DFT results

Compound & System & Theory & Result \\
\hline
second intermediate in the aqueous cleavage of the Si-Si bond of Si(OH)3-SiH3 (a cluster model of silicon) by HF2⁻ with NH4⁺ & 3 further explicit waters, etchant at 1 mol/L, its parts already together, associative path; at this point: with the bond broken and a new group on the center & B3LYP-D4/C-PCM & silicon–silicon separation along the bond to the leaving group 4.144 Å; Si–F distance to the incoming group 1.615 Å; ∠(new ligand–central atom–leaving group) 81 ° \\
first transition state in the aqueous cleavage of the Si-Si bond of SiH2F-SiH3 (a cluster model of silicon) by HF & 3 further explicit waters, etchant at 1 mol/L, associative path; at this point: Si-F forms & B3LYP-D4/C-PCM & silicon–silicon separation along the bond to the leaving group 2.345 Å; magnitude of the imaginary wavenumber 67 1/cm; incipient Si–F bond length 2.412 Å; angle of the bond being formed to the leaving-group bond 77 ° \\
the second transition state in the aqueous oxidation of the Si-Si bond of Si(OH)-Si under the dimer of a nine-atom cage cut from Si(100) and capped with H (a cluster model of silicon) by HO2⁻ & 3 further explicit waters, etchant at 1 mol/L, multistep oxidation; at this point: Si-O forms, Si-Si breaks, O-O breaks and H transfer & B3LYP-D4/C-PCM & silicon–silicon separation along the bond to the leaving group 2.565 Å; magnitude of the imaginary wavenumber 386 1/cm \\
second intermediate in the aqueous cleavage of the Si-Si bond of Si(SiH3)(SnH3)(OH)-SiH3 (a cluster model of SiGeSn) by OH⁻ & 3 further explicit waters, etchant at 1 mol/L, associative path; at this point: with the bond broken and a new group on the center & B3LYP-D4/C-PCM & silicon–silicon separation along the bond to the leaving group 4.057 Å \\
second transition state in the aqueous cleavage of the Si-Si bond of Si(OH)3-SiH3 (a cluster model of silicon) by HF with H3O⁺ & 3 further explicit waters, etchant at 1 mol/L, its parts already together, associative path; at this point: Si-Si breaks and 2 H transfers & B3LYP-D4/C-PCM & silicon–silicon separation along the bond to the leaving group 3.339 Å; magnitude of the imaginary wavenumber 98 1/cm \\
the third transition state in the aqueous cleavage of the Si-Si bond of Si(OH)-Si across the dimer of a nine-atom cage cut from Si(100) and capped with H (a cluster model of silicon) by HF2⁻ & 3 further explicit waters, etchant at 1 mol/L, associative path; at this point: H transfer & B3LYP-D4/C-PCM & silicon–silicon separation along the bond to the leaving group 3.943 Å; magnitude of the imaginary wavenumber 945 1/cm \\
intermediate in the aqueous cleavage of the Si-Si bond of Si(SiH3)3-SiH3 (a cluster model of silicon) by HF2⁻ & 3 further explicit waters, etchant at 1 mol/L, associative path; at this point: adduct & B3LYP-D4/C-PCM & silicon–silicon separation along the bond to the leaving group 2.339 Å; Si–F distance to the incoming group 1.995 Å; ∠(new ligand–central atom–leaving group) 89 ° \\
second transition state in the aqueous cleavage of the Si-Si bond of SiH3-SiH3 (a cluster model of silicon) by H2F3⁻ & 3 further explicit waters, etchant at 1 mol/L, associative path; at this point: Si-Si breaks and 2 H transfers & B3LYP-D4/C-PCM & silicon–silicon separation along the bond to the leaving group 3.384 Å; magnitude of the imaginary wavenumber 155 1/cm \\